formula  theory  remark  bond dissociation energy (BDE) at 0 K [eV]
gas-phase dissociation SiMe2(OEt)2 → SiMe2(OEt) + OEt  B2GP-PLYP-D3(BJ)//ωB97X-D3(BJ)  not checked against measurements; a structure keeps a stray imaginary mode  5.16
gas-phase dissociation ZrCp(OH)2 → Zr(OH)2 + Cp  B2GP-PLYP-D3(BJ)//ωB97X-D3(BJ)  not checked against measurements; a ground state's spin is unsure  4.75
gas-phase dissociation SiH2(SMe2) → SiH(SMe2) + H  r²SCAN-D4//ωB97X-D3(BJ)  not checked against measurements  3.09
the gas-phase dissociation As(vinyl) → As + C2H3  r²SCAN-D4//ωB97X-D3(BJ)  not checked against measurements  2.86
the gas-phase dissociation Hf(CF3)Cl3 → HfCl3 + CF3  B2GP-PLYP-D3(BJ)//ωB97X-D3(BJ)  not checked against measurements  3.14
GeH3(NiPr2)(g) dissociating to GeH3(g) and NiPr2(g)  PBE0-D3(BJ)//ωB97X-D3(BJ)  not checked against measurements  2.79
gas-phase dissociation ZnHPh → ZnPh + H  ωB97M-V//ωB97X-D3(BJ)  not checked against measurements  3.40
gas-phase dissociation YMe2(OH) → YMe2 + OH  r²SCAN-D4//ωB97X-D3(BJ)  not checked against measurements  5.23